DFT results

A neutral vacancy on the platinum sublattice in MgPt2Si2 [C2/m, #12] (30-atom supercell, referenced to the pure elements) was studied in r2SCAN, where its E_form equals 2.49 eV.
A neutral vacancy on the yttrium sublattice in YPd5Ga [P4/mmm, #123] (28-atom supercell, referenced to the pure elements) was studied in PBEsol, where its E_form equals 5.76 eV.
Neutral silicon on the gallium site (4-fold site) in BaGa3Si [I4mm, #107] (45-atom supercell, referenced to the pure elements) was studied in SevenNet-l3i5 (machine-learned potential), where its E_form equals 0.44 eV.
A neutral vacancy on the tellurium sublattice (site 5 of 6) in Cd3Zn5Te8 [Pmm2, #25] (32-atom supercell, referenced to the pure elements) was studied in PBEsol, where its E_form equals 2.53 eV.
Within HSE06, a neutral vacancy on the titanium sublattice (next to 1 Co, 5 Pt, 5 Si and 4 Ti) in Ti4CoPt3Si4 [Pm, #6] (24-atom supercell, referenced to the pure elements) (remark: doubtful: it includes the strain energy of another functional's geometry) is found to have an E_form of 3.57 eV.
Within r2SCAN+D3(BJ)-ATM+SOC, neutral niobium on the hafnium site in HfNb2VC4 [I4/mmm, #139] (32-atom supercell, referenced to the pure elements) (remark: doubtful: it includes the strain energy of another functional's geometry) is found to have an E_form of 0.79 eV.
Within r2SCAN+D3(BJ), a neutral native niobium interstitial in Hf3NbS8 [P-3m1, #164] (36-atom supercell, referenced to the pure elements) (remark: doubtful: the cells may differ in a second way, such as a distortion that only some of them made, so their differences needn't come from the stated change) is found to have an E_form of -1.72 eV.
Neutral oxygen at an interstitial site in potassium tetrafluoromanganate(III) (KMnF4) [P21/c, #14] (24-atom supercell, referenced to the pure elements) was studied in HSE06 (remark: doubtful: it includes the strain energy of another functional's geometry), where its E_form equals 2.79 eV.
Within PBEsol, a neutral vacancy on the nitrogen sublattice (site 1 of 5) in Ti2W4CN5 [P3m1, #156] (48-atom supercell, referenced to the pure elements) is found to have an E_form of 0.42 eV.
A neutral vacancy on the arsenic sublattice (next to 1 B) in Al3B2As5 [Cm, #8] (30-atom supercell, referenced to the pure elements) was studied in vdW-DF-cx (remark: doubtful: it includes the strain energy of another functional's geometry), where its E_form equals 3.03 eV.
Within rMS-RPBEl, neutral hydrogen at an interstitial site in RbKPb2I6 [R3, #146] (30-atom supercell, referenced to the pure elements) (remark: doubtful: it includes the strain energy of another functional's geometry) is found to have an E_form of 2.45 eV.
Within r2SCAN+D3(BJ), a neutral vacancy on the germanium sublattice (site 1 of 2) in germanium carbide (GeC) [P2/m, #10] (supercell of 32 atoms, under germanium-rich conditions) is found to have an E_form of 2.77 eV.
A neutral Tl vacancy (site 2 of 2) in RbYTl2Cl6 [R3] (30-atom cell, from the pure elements) was studied in PET-OMat-S (machine-learned potential), where its E_form equals 2.17 eV.
A neutral O interstitial in Y2InAlN4 [Pm] (32-atom cell, from the pure elements) was studied in r2SCAN, where its E_form equals -2.01 eV.
A neutral vacancy on the oxygen sublattice in Y3O [P6322, #182] (supercell of 24 atoms, under yttrium-rich conditions) was studied in MACE-MPA-0 (machine-learned potential), where its E_form equals -0.21 eV.
Neutral tungsten on the tantalum site in TaWSSe3 [P-3m1, #164] (36-atom supercell, referenced to the pure elements) was studied in rVV10, where its E_form equals 0.72 eV.
Within HSE06, neutral zinc on the titanium site (site 2 of 5) in Ti12ZnGa3 [P4/mmm, #123] (32-atom supercell, referenced to the pure elements) (remark: doubtful: it includes the strain energy of another functional's geometry) is found to have an E_form of -0.18 eV.
Within PET-OMat-S+D3(BJ) (machine-learned potential), a neutral As vacancy (site 4 of 6) in InAl2As3 [P1] (24-atom cell, from the pure elements) is found to have an E_form of 2.36 eV.
Neutral hydrogen at an interstitial site in Zr3Nb2N5 [C2/m, #12] (30-atom supercell, referenced to the pure elements) was studied in rev-vdW-DF2 (remark: doubtful: it includes the strain energy of another functional's geometry), where its E_form equals 1.42 eV.
A neutral vacancy on the antimony sublattice (site 7 of 7) in InGa6Sb7 [Cm, #8] (42-atom supercell, referenced to the pure elements) was studied in r2SCAN+D3(BJ) (remark: doubtful), where its E_form equals 3.22 eV.
A neutral native phosphorus interstitial in Sr2Pt6BP [R-3m, #166] (30-atom supercell, referenced to the pure elements) was studied in HSE06 (remark: doubtful: it includes the strain energy of another functional's geometry), where its E_form equals 0.52 eV.
Within r2SCAN, a neutral vacancy on the hafnium sublattice in Mg3HfPd4 [I4/mmm, #139] (32-atom supercell, referenced to the pure elements) is found to have an E_form of 2.45 eV.
Within r2SCAN, a neutral vacancy on the oxygen sublattice (site 1 of 3) in SnAl2O4 [Ama2, #40] (42-atom supercell, referenced to the pure elements) is found to have an E_form of 6.11 eV.
A neutral Ca vacancy in CsRbCa2Bi2 [P4mm] (24-atom cell, from the pure elements) was studied in PBEsol, where its E_form equals 3.42 eV.
A neutral C vacancy in TiNbCSn [P-6m2] (32-atom cell, from the pure elements) was studied in PET-OMat-S (machine-learned potential), where its E_form equals 2.68 eV.
A neutral Y-on-Rh antisite (site 2 of 3) in La2YRh4Sb3 [P-4m2] (30-atom cell, from the pure elements) was studied in SevenNet-0 (machine-learned potential), where its E_form equals 0.51 eV.
Within BEEF-vdW, a neutral Mg vacancy in MgScCu4 [F-43m] (48-atom cell, from the pure elements) (remark: doubtful: it includes the strain energy of another functional's geometry) is found to have an E_form of 1.64 eV.
A neutral vacancy on the aluminum sublattice (site 1 of 5) in Ba2ZnAl7 [P-4m2, #115] (40-atom supercell, referenced to the pure elements) was studied in MACE-MPA-0 (machine-learned potential), where its E_form equals 1.27 eV.
Within r2SCAN+SOC, a neutral Sn-on-In antisite in Ag8In2Sn [P-1] (33-atom cell, from the pure elements) (remark: doubtful: it includes the strain energy of another functional's geometry) is found to have an E_form of 0.39 eV.
Neutral platinum on the zirconium site in Zr2PtPdGa2 [P-6m2, #187] (36-atom supercell, referenced to the pure elements) was studied in HSE06 (remark: doubtful: it includes the strain energy of another functional's geometry), where its E_form equals 0.68 eV.
A neutral vacancy on the silver sublattice in Ag6Al [R-3, #148] (supercell of 28 atoms, under aluminum-rich conditions) was studied in PBEsol, where its E_form equals 0.85 eV.
A neutral vacancy on the strontium sublattice in Sr2AuIn6 [P-3, #147] (27-atom supercell, referenced to the pure elements) was studied in HSE06 (remark: doubtful: it includes the strain energy of another functional's geometry), where its E_form equals 2.21 eV.